{"compound": "Bi₂O₅Ti", "space_group": "Cmc2₁", "method": "DD-RSH-CAM", "calculated band gap [eV]": 4.62}
{"compound": "cubic SrTiO3", "space_group": "Pm-3m", "method": "HSE06 hybrid DFT", "calculated band gap [eV]": 3.33, "experiment": "band gap = 3.2 eV (cubic perovskite)"}
{"compound": "Ca₂LaRhSr", "space_group": "P4/mmm", "system": "lattice parameters set to SrCa₂LaNi values", "method": "DFT-LDA", "calculated band gap [eV]": 0.00}
{"compound": "InIr₂Y₂", "space_group": "Immm", "method": "SCAN+rVV10", "calculated band gap [eV]": 0.00}
{"compound": "Be2CdHgTe4", "space_group": "I-4", "method": "HLE17", "calculated band gap [eV]": 1.74}
{"compound": "LaY3Ni4", "space_group": "Cm", "method": "DFT (PBEsol)", "calculated band gap [eV]": 0.00}
{"compound": "Ga₄NP₃", "space_group": "Pmm2", "method": "HSEsol", "calculated band gap [eV]": 0.57}
{"compound": "C₂Cr₂MoNb", "space_group": "P4mm", "method": "HSE06 hybrid DFT", "calculated band gap [eV]": 0.00}
{"compound": "Cs₂MoO₂S₂", "space_group": "C2/c", "method": "DD-r²SCANH", "calculated band gap [eV]": 4.77}
{"compound": "MoNScSn", "space_group": "P3̄m1", "method": "HSE12+SOC", "calculated band gap [eV]": 0.00}
{"compound": "dititanium nitride", "space_group": "P6₃/mmc", "method": "PBEsol+DMFT", "calculated band gap [eV]": 0.00}
{"compound": "InO₆YZn₃", "space_group": "R3m", "method": "HSE06 hybrid DFT", "calculated band gap [eV]": 2.44}
{"compound": "YRuRhAs2", "space_group": "I-4m2", "method": "HSE06 hybrid DFT", "calculated band gap [eV]": 0.00}
{"compound": "magnesium sesquicarbide", "space_group": "C2/m", "method": "HISS", "calculated band gap [eV]": 2.66}
{"compound": "Ti4IrPt", "space_group": "P4/mmm", "method": "LDA (VWN)", "calculated band gap [eV]": 0.00}
{"compound": "ReRh2", "space_group": "Cmcm", "system": "+1% biaxial strain in the (010) plane", "method": "HSE06 hybrid DFT", "calculated band gap [eV]": 0.00}
{"compound": "BrFIIn", "space_group": "R3m", "method": "DD-PBE0", "calculated band gap [eV]": 1.96}
{"compound": "HfO₈TiZr₂", "space_group": "P4̄2m", "system": "(100) plane strained biaxially by -0.5%", "method": "RS-DDH", "calculated band gap [eV]": 5.41}
{"compound": "Ir₆WZr", "space_group": "P6̄m2", "system": "lattice parameters set to TaWIr₆ values", "method": "HSE06 hybrid DFT", "calculated band gap [eV]": 0.00}
{"compound": "AlAs₆BiIn₆", "space_group": "R3m", "method": "HSE06 hybrid DFT", "calculated band gap [eV]": 0.00}
{"compound": "Ba₂CdZn", "space_group": "P4/mmm", "system": "lattice parameters set to Ba₂ZnIn values", "method": "HSE06 hybrid DFT", "calculated band gap [eV]": 0.00}
{"compound": "MnP-type palladium monosilicide", "method": "HSE03", "calculated band gap [eV]": 0.00, "experiment": "band gap = 0 eV (B31, a metal, no gap)"}
{"compound": "Al₂B₃N₅", "space_group": "Imm2", "system": "under 9 GPa pressure", "method": "rSCAN", "calculated band gap [eV]": 3.73}
{"compound": "β-bismuth tetratitanate", "system": "+1% [010] uniaxial strain, lateral dimensions fixed", "method": "HSE12", "calculated band gap [eV]": 3.98, "experiment": "unstrained Bi2Ti4O11 (monoclinic, C2/c): optical gap = 3.24 eV (powder, UV-Vis diffuse reflectance)"}